hexagonal La2O3 (P-3m1), Cr replacing La, total magnetization (μB): 2 for q = +1, 3 for q = 0 by r²SCAN (remark: such values missed their lab check) -> Franck–Condon shift d_FC in charge state +1, from the geometry of charge state 0 1.43 eV, electron–phonon coupling strength (Huang–Rhys factor) in charge state +1, from the geometry of charge state 0 35, accepting-mode phonon energy ħΩ for charge state +1, along the +1/0 configuration coordinate 38 meV, Franck–Condon shift d_FC in charge state 0, from the geometry of charge state +1 1.37 eV, electron–phonon coupling strength (Huang–Rhys factor) in charge state 0, from the geometry of charge state +1 36, accepting-mode phonon energy ħΩ for charge state 0, along the +1/0 configuration coordinate 34 meV
alpha-Al2O3 (R-3c), W replacing Al, total magnetization (μB): 0 for q = +3, 1 for q = +2 by r²SCAN (remark: a lower state was found; such values missed their lab check) -> Franck–Condon shift d_FC in charge state +3, from the geometry of charge state +2 1.15 eV, electron–phonon coupling strength (Huang–Rhys factor) in charge state +3, from the geometry of charge state +2 15, accepting-mode phonon energy ħΩ for charge state +3, along the +3/+2 configuration coordinate 69 meV, Franck–Condon shift d_FC in charge state +2, from the geometry of charge state +3 1.16 eV, electron–phonon coupling strength (Huang–Rhys factor) in charge state +2, from the geometry of charge state +3 15, accepting-mode phonon energy ħΩ for charge state +2, along the +3/+2 configuration coordinate 68 meV
4H-SiC (P6_3mc), defect pair of O replacing C and H in an interstitial position, cubic-like C lattice site (k), N↑ − N↓ = 1 at charge 0 and 0 at charge -1 (moments in μB), local-minimum but not lowest-energy structure at charge 0 by r²SCAN (remark: one charge would lose its carrier to a band; such values missed their lab check) -> Franck–Condon shift d_FC in charge state 0, from the geometry of charge state -1 1.46 eV
diamond cubic Si (Fd-3m), Bi on Si's site next to interstitial Si, net spin 0 μB at charge +3 and 1 μB at charge +2 by HSE06 (remark: one charge is never the lowest (negative U); the pair isn't bound at some charges; such values missed their lab check) -> Franck–Condon shift d_FC in charge state +3, from the geometry of charge state +2 0.32 eV, electron–phonon coupling strength (Huang–Rhys factor) in charge state +3, from the geometry of charge state +2 17, accepting-mode phonon energy ħΩ for charge state +3, along the +3/+2 configuration coordinate 19 meV, Franck–Condon shift d_FC in charge state +2, from the geometry of charge state +3 0.17 eV, electron–phonon coupling strength (Huang–Rhys factor) in charge state +2, from the geometry of charge state +3 9.2, accepting-mode phonon energy ħΩ for charge state +2, along the +3/+2 configuration coordinate 19 meV
zinc-blende ZnS, Ag replacing Zn, total magnetization (μB): 1 for q = 0, 0 for q = -1 by r²SCAN (remark: such values missed their lab check) -> Franck–Condon shift d_FC in charge state 0, from the geometry of charge state -1 0.15 eV, electron–phonon coupling strength (Huang–Rhys factor) in charge state 0, from the geometry of charge state -1 6.4, accepting-mode phonon energy ħΩ for charge state 0, along the 0/-1 configuration coordinate 15 meV, Franck–Condon shift d_FC in charge state -1, from the geometry of charge state 0 0.18 eV, electron–phonon coupling strength (Huang–Rhys factor) in charge state -1, from the geometry of charge state 0 7.3, accepting-mode phonon energy ħΩ for charge state -1, along the 0/-1 configuration coordinate 17 meV
alpha-quartz SiO2 (P3221), Ge on Si's site next to a vacancy of O, net spin 1 μB at charge +1 and 0 μB at charge 0, in a metastable form at charge +1 by HISS (remark: one charge is never the lowest (negative U); such values missed their lab check) -> Franck–Condon shift d_FC in charge state +1, from the geometry of charge state 0 1.68 eV, electron–phonon coupling strength (Huang–Rhys factor) in charge state +1, from the geometry of charge state 0 60, accepting-mode phonon energy ħΩ for charge state +1, along the +1/0 configuration coordinate 24 meV, Franck–Condon shift d_FC in charge state 0, from the geometry of charge state +1 2.61 eV, electron–phonon coupling strength (Huang–Rhys factor) in charge state 0, from the geometry of charge state +1 53, accepting-mode phonon energy ħΩ for charge state 0, along the +1/0 configuration coordinate 45 meV
zinc-blende Si0.5Ge0.5, Ag replacing Si, alloy with ordered site occupancy, spin-only moment 1 μ_B at charge state 0, 2 μ_B at charge state -1 by r²SCAN (remark: the spin is unsure; such values missed their lab check) -> Franck–Condon shift d_FC in charge state 0, from the geometry of charge state -1 0.04 eV, electron–phonon coupling strength (Huang–Rhys factor) in charge state 0, from the geometry of charge state -1 3.6, accepting-mode phonon energy ħΩ for charge state 0, along the 0/-1 configuration coordinate 11 meV, Franck–Condon shift d_FC in charge state -1, from the geometry of charge state 0 0.06 eV, electron–phonon coupling strength (Huang–Rhys factor) in charge state -1, from the geometry of charge state 0 7.3, accepting-mode phonon energy ħΩ for charge state -1, along the 0/-1 configuration coordinate 8 meV
cubic BN, Si replacing B, total magnetization (μB): 1 for q = 0, 0 for q = -1 by DD-r²SCAN (remark: one charge is never the lowest (negative U); from an extrapolated curve; such values missed their lab check) -> Franck–Condon shift d_FC in charge state -1, from the geometry of charge state 0 3.02 eV, electron–phonon coupling strength (Huang–Rhys factor) in charge state -1, from the geometry of charge state 0 33
wurtzite AlN (P63mc), Se on N's site, net spin 0 μB at charge +1 and 1 μB at charge 0 by HISS (remark: such values missed their lab check) -> Franck–Condon shift d_FC in charge state +1, from the geometry of charge state 0 1.49 eV, electron–phonon coupling strength (Huang–Rhys factor) in charge state +1, from the geometry of charge state 0 27, accepting-mode phonon energy ħΩ for charge state +1, along the +1/0 configuration coordinate 51 meV, accepting-mode phonon energy ħΩ for charge state 0, along the +1/0 configuration coordinate 53 meV, luminescence band width at 0 K for capture of a hole by the defect with charge 0 0.70 eV
ordered Hf0.5Zr0.5O2 (Pc), N in an interstitial position, spin-polarized, total moment 1 μB at charge state +2 and 0 μB at charge state +1, not the lowest-energy structure but a metastable one at charge state +1 by HSE06 (remark: such values missed their lab check) -> Franck–Condon shift d_FC in charge state +2, from the geometry of charge state +1 1.47 eV, electron–phonon coupling strength (Huang–Rhys factor) in charge state +2, from the geometry of charge state +1 38, accepting-mode phonon energy ħΩ for charge state +2, along the +2/+1 configuration coordinate 35 meV, Franck–Condon shift d_FC in charge state +1, from the geometry of charge state +2 1.77 eV, electron–phonon coupling strength (Huang–Rhys factor) in charge state +1, from the geometry of charge state +2 35, accepting-mode phonon energy ħΩ for charge state +1, along the +2/+1 configuration coordinate 47 meV
cubic In2O3, C replacing O, spin-polarized, total moment 1 μB at charge state +5 and 0 μB at charge state +4, not the lowest-energy structure but a metastable one at charge state +4 by DD-r²SCAN (remark: it has rearranged away from the named sites; one charge is never the lowest (negative U); the same atoms are lower as another defect; an unsure charge correction; from an extrapolated curve; such values missed their lab check) -> Franck–Condon shift d_FC in charge state +4, from the geometry of charge state +5 0.55 eV, electron–phonon coupling strength (Huang–Rhys factor) in charge state +4, from the geometry of charge state +5 24
cubic Y2O3, N replacing O, total magnetization (μB): 1 for q = 0, 0 for q = -1 by r²SCAN (remark: such values missed their lab check) -> Franck–Condon shift d_FC in charge state 0, from the geometry of charge state -1 0.96 eV, electron–phonon coupling strength (Huang–Rhys factor) in charge state 0, from the geometry of charge state -1 23, accepting-mode phonon energy ħΩ for charge state 0, along the 0/-1 configuration coordinate 36 meV, Franck–Condon shift d_FC in charge state -1, from the geometry of charge state 0 1.01 eV, electron–phonon coupling strength (Huang–Rhys factor) in charge state -1, from the geometry of charge state 0 23, accepting-mode phonon energy ħΩ for charge state -1, along the 0/-1 configuration coordinate 38 meV
AlSb, O replacing Sb by r²SCAN+rVV10 with HSE06 band edges (remark: a charge may not be stable; unreliable, as a larger cell changes the relaxation energy greatly; this method missed its lab check on levels) -> relaxation energy E_rel (electron capture, initial charge 0) 0.44 eV, ⟨ħω⟩ (e⁻ capture, initial q = 0) 19 meV
hexagonal GeO2, vacant Ge site, spin-polarized, total moment 0 μB at charge state 0 and 1 μB at charge state -1, not the lowest-energy structure but a metastable one at charge state -1 by DD-r²SCAN (remark: one charge is never the lowest (negative U); such values missed their lab check) -> Franck–Condon shift d_FC in charge state 0, from the geometry of charge state -1 2.10 eV, electron–phonon coupling strength (Huang–Rhys factor) in charge state 0, from the geometry of charge state -1 93, accepting-mode phonon energy ħΩ for charge state 0, along the 0/-1 configuration coordinate 20 meV, accepting-mode phonon energy ħΩ for charge state -1, along the 0/-1 configuration coordinate 18 meV, luminescence band width at 0 K for capture of a hole by the defect with charge -1 0.54 eV
InAs, Rh replacing In by DD-RSH-CAM (remark: a lower state may be missing; unreliable, as a larger cell changes the relaxation energy greatly; this method missed its lab check on levels) -> Franck-Condon shift d_FC for capture of a hole by a center of charge 0 0.26 eV
rutile SnO2 (P4_2/mnm), Ga replacing Sn, spin-polarized, total moment 2 μB at charge state +1 and 1 μB at charge state 0, not the lowest-energy structure but a metastable one at charge state 0 by HISS (remark: such values missed their lab check) -> Franck–Condon shift d_FC in charge state +1, from the geometry of charge state 0 1.44 eV, electron–phonon coupling strength (Huang–Rhys factor) in charge state +1, from the geometry of charge state 0 46, accepting-mode phonon energy ħΩ for charge state +1, along the +1/0 configuration coordinate 27 meV, Franck–Condon shift d_FC in charge state 0, from the geometry of charge state +1 1.50 eV, electron–phonon coupling strength (Huang–Rhys factor) in charge state 0, from the geometry of charge state +1 44, accepting-mode phonon energy ħΩ for charge state 0, along the +1/0 configuration coordinate 30 meV
InGaZnO4 (P2/m), defect pair of a native O interstitial and a native O interstitial, ordered-cation model, N↑ − N↓ equivalent to 0 μB at q = +2 and 1 μB at q = +1, q = +2 not in its lowest-energy configuration but a metastable one by DD-r²SCAN (remark: a lower electronic state was found; one charge is never the lowest (negative U); the pair isn't bound at some charges; such values missed their lab check) -> Franck–Condon shift d_FC in charge state +2, from the geometry of charge state +1 1.47 eV
baddeleyite (ZrO2), Au replacing Zr, total magnetization (μB): 0 for q = +1, 1 for q = 0 by DD-r²SCAN (remark: one charge is never the lowest (negative U); from an extrapolated curve; such values missed their lab check) -> Franck–Condon shift d_FC in charge state +1, from the geometry of charge state 0 3.50 eV
beta-Ga2O3 (C2/m), Se replacing O, 4-fold Ga-coordinated O site, mean distance 2.01 Å, total magnetic moment 0 μB for q = +6 and 1 μB for q = +5 by DD-r²SCAN (remark: it has rearranged away from the named sites; one charge is never the lowest (negative U); an unsure charge correction; such values missed their lab check) -> Franck–Condon shift d_FC in charge state +6, from the geometry of charge state +5 2.37 eV, electron–phonon coupling strength (Huang–Rhys factor) in charge state +6, from the geometry of charge state +5 43, accepting-mode phonon energy ħΩ for charge state +6, along the +6/+5 configuration coordinate 53 meV, accepting-mode phonon energy ħΩ for charge state +5, along the +6/+5 configuration coordinate 32 meV
o-HfO2 (Pca2_1), C replacing O, 3-fold Hf-coordinated O site, mean distance 2.10 Å, total magnetic moment 1 μB for q = +1 and 0 μB for q = 0, metastable configuration for q = +1 by HSE06 (remark: such values missed their lab check) -> Franck–Condon shift d_FC in charge state +1, from the geometry of charge state 0 1.17 eV, electron–phonon coupling strength (Huang–Rhys factor) in charge state +1, from the geometry of charge state 0 35, accepting-mode phonon energy ħΩ for charge state +1, along the +1/0 configuration coordinate 28 meV, Franck–Condon shift d_FC in charge state 0, from the geometry of charge state +1 1.11 eV, electron–phonon coupling strength (Huang–Rhys factor) in charge state 0, from the geometry of charge state +1 34, accepting-mode phonon energy ħΩ for charge state 0, along the +1/0 configuration coordinate 27 meV
rhombohedral perovskite LaAlO3, Fe replacing Al, total magnetization (μB): 4 for q = +1, 5 for q = 0 by DD-r²SCAN (remark: such values missed their lab check) -> Franck–Condon shift d_FC in charge state +1, from the geometry of charge state 0 1.02 eV, electron–phonon coupling strength (Huang–Rhys factor) in charge state +1, from the geometry of charge state 0 20, accepting-mode phonon energy ħΩ for charge state +1, along the +1/0 configuration coordinate 43 meV, Franck–Condon shift d_FC in charge state 0, from the geometry of charge state +1 1.34 eV, electron–phonon coupling strength (Huang–Rhys factor) in charge state 0, from the geometry of charge state +1 26, accepting-mode phonon energy ħΩ for charge state 0, along the +1/0 configuration coordinate 47 meV
GaN, defect pair of As replacing N and a vacant N site, total magnetization (μB): 1 for q = 0, 0 for q = -1 by DD-r²SCAN (remark: such values missed their lab check) -> Franck–Condon shift d_FC in charge state 0, from the geometry of charge state -1 0.72 eV, electron–phonon coupling strength (Huang–Rhys factor) in charge state 0, from the geometry of charge state -1 24, accepting-mode phonon energy ħΩ for charge state 0, along the 0/-1 configuration coordinate 25 meV, Franck–Condon shift d_FC in charge state -1, from the geometry of charge state 0 0.73 eV, electron–phonon coupling strength (Huang–Rhys factor) in charge state -1, from the geometry of charge state 0 22, accepting-mode phonon energy ħΩ for charge state -1, along the 0/-1 configuration coordinate 28 meV
GaAs, Au replacing Ga, total magnetization (μB): 3 for q = +1, 2 for q = 0 by HSE06 (remark: the spin is unsure; one charge would lose its carrier to a band; such values missed their lab check) -> Franck–Condon shift d_FC in charge state +1, from the geometry of charge state 0 0.13 eV, electron–phonon coupling strength (Huang–Rhys factor) in charge state +1, from the geometry of charge state 0 11, accepting-mode phonon energy ħΩ for charge state +1, along the +1/0 configuration coordinate 11 meV, Franck–Condon shift d_FC in charge state 0, from the geometry of charge state +1 0.14 eV, electron–phonon coupling strength (Huang–Rhys factor) in charge state 0, from the geometry of charge state +1 11, accepting-mode phonon energy ħΩ for charge state 0, along the +1/0 configuration coordinate 11 meV
InP, Sb replacing In, total magnetization (μB): 0 for q = +2, 1 for q = +1 by r²SCAN (remark: such values missed their lab check) -> Franck–Condon shift d_FC in charge state +2, from the geometry of charge state +1 0.25 eV, electron–phonon coupling strength (Huang–Rhys factor) in charge state +2, from the geometry of charge state +1 9.9, accepting-mode phonon energy ħΩ for charge state +2, along the +2/+1 configuration coordinate 24 meV, Franck–Condon shift d_FC in charge state +1, from the geometry of charge state +2 0.25 eV, electron–phonon coupling strength (Huang–Rhys factor) in charge state +1, from the geometry of charge state +2 10, accepting-mode phonon energy ħΩ for charge state +1, along the +2/+1 configuration coordinate 23 meV